compound & system & method & remark & result \\
\hline
reaction Ir(cod)(Cp)* → Ir(cod)* + (Cp)* on Ir(111) precovered with 1.2 (Cp) per nm² & 1.61 nm² cell, cod: 1,5-cyclooctadiene & optB88-vdW//rev-vdW-DF2 & the same calculation in rev-vdW-DF2 missed its lab check on clean surfaces' barriers; any barrier to entering the layer is left out; DFT didn't follow the whole path & transition-state level on the energy profile, with the gas-phase reactant as zero -0.13 eV \\
adsorbate-free Al(111) surface & ordered monolayer of the phosphonic acid C12H27O3P (R-PO(OH)2 → RPO3* + H2, R = dodecyl), 4.15 molecules/nm², 2 per cell & optB88-vdW on rev-vdW-DF2 geometries & not checked against measurements; noisy by about 0.05 eV & substrate work function before coating 4.21 eV \\
diamond (C) & tungsten on a lattice site, spin-polarized, total moment 1 μB at charge state +1 and 2 μB at charge state 0 & DFT-HSE06 & such values missed their lab check & reorganisation energy λ for q = +1, starting at the q = 0 equilibrium geometry 0.07 eV; S (q = +1, from the q = 0 geometry) 1.0; effective harmonic phonon energy of the q = +1 potential energy curve in the +1/0 configuration coordinate diagram 69 meV; reorganisation energy λ for q = 0, starting at the q = +1 equilibrium geometry 0.08 eV; S (q = 0, from the q = +1 geometry) 1.1; effective harmonic phonon energy of the q = 0 potential energy curve in the +1/0 configuration coordinate diagram 78 meV \\
aqueous Hf(OH)$_3$-OHf(OH)$_3$ + H$_2$PO$_4$⁻ reaction (Hf–O cleavage, HfO$_2$ cluster model) & 3 additional explicit water molecules, 1 M etchant, pathway in which the metal first binds the incoming group & LC-ωPBE-D3(BJ)/SMD//B3LYP-D4 & this method missed its lab check; the metal has fewer neighbors than in many solids, so may react far more easily than its film; the metal may hold too few waters; ωB97M-V's barriers on metals are below measured ones; forms with a further bridge, which can be much lower, were left out & free energy of activation ΔG$_{act}$ (25 °C, max. rise from reactants or any prior minimum) 43.1 kJ mol⁻¹; lg(k/s⁻¹) per bond from Eyring theory at 25 °C and c(etchant) = 1 mol/L 5.2 \\